Crystal; Symmetry; Case; Theory; Result
tetragonal Hf2TiO6; P4_2/mnm, No. 136; (001) surface, 18.7 Å slab; DFT-LDA; electron affinity χ 2.46 eV
MgZr2As2; P4/mbm; Sc substituting for Zr, 1 in 12; r²SCAN; density of states N(E) averaged over approximately E_F ± 0.4 eV 0.440 states/eV per atom
orthorhombic Sc2SiSe; Cmcm, No. 63; (001) surface, 5.6 Å slab; HSE; calculated energy gap 0.00 eV
cubic MgAg2Zn; Fm-3m, No. 225; (110) surface, 11.3 Å slab; r²SCAN; surface energy per unit area 0.97 J m⁻²
monoclinic Ga2AlP3; Cm, No. 8; neutral V_P defect (site 4 of 6), supercell size: 36 atoms; r²SCAN; "M_tot per cell 1 μB; largest local spin magnetic moment μ_spin 0.149 μB"
ZrTaW2C4; P21/m; (010) surface, 6.2 Å film; HSE; work function Φ 3.82 eV
monoclinic Al6P5Sb; C2, No. 5; (100) surface, 17.7 Å slab; HISS; calculated minimum vertical band gap 1.748 eV
BaSr; I41/amd; (110) surface, 10.1 Å film; WC; work function Φ 0.90 eV
tetragonal SrY2Sn9; P4/mmm, No. 123; Sc_Y defect, 1 out of 4; r²SCAN; density of states N(E) averaged over approximately E_F ± 0.4 eV 0.450 states/eV per atom
monoclinic Al6P3AsSb2; Pm, No. 6; neutral O_i defect, supercell size: 24 atoms; HSE; "calculated max. energy gap near E_F 1.411 eV; calculated electronic gap between occupied and empty levels 1.411 eV"
Na3TaS4; I-42m; Cd substituting for Na (site 1 of 2), 1 in 15; MS1; "calculated max. energy gap near E_F 2.455 eV; calculated electronic gap between occupied and empty levels 0.133 eV"
orthorhombic TiMoSi; Pnma, No. 62; Pt_Mo defect, 1 out of 8; r²SCAN; "a 6.766 Å; b lattice parameter 3.342 Å; cell parameter along the c axis 8.019 Å; mean dopant–neighbour distance over the 10 closest atoms 2.732 Å; relative change in mean atomic volume -0.114 %"
monoclinic La3LuCo2Sn5; Cm, No. 8; -; GGA-PBEsol; "density of states N(E) averaged over approximately E_F ± 0.4 eV 0.780 states/eV per atom; mixing enthalpy with respect to C2/m Lu4Co2Sn5 and C2/m La4Co2Sn5 18.73 meV/atom"
tetragonal Ru5Pt4; I4/mmm, No. 139; (001) surface, 7.6 Å slab; mBEEF; calculated energy gap 0.00 eV
rhombohedral CsEuS2; R-3m, No. 166; (11-20) surface, 8.3 Å slab; GGA-PBEsol; "mean nearest-neighbour distance 2.875 Å; film thickness (nucleus to nucleus) 6.772 Å; closest atom–atom distance 2.646 Å"
monoclinic WAs2; C2/m, No. 12; -; r2SCAN+rVV10; density of states N(E) averaged over approximately E_F ± 0.4 eV 0.370 states/eV per atom